Calculated properties

At the WC level, a (001) film of MgO (about 8 Å thick, with Ni for the outermost Mg) shows a net magnetic moment μ of 0.43 μB/atom.
At the LDA level, a 2D form of Cl6RhTi (C2) (1 layer) shows a net magnetic moment μ of 0.12 μB/atom.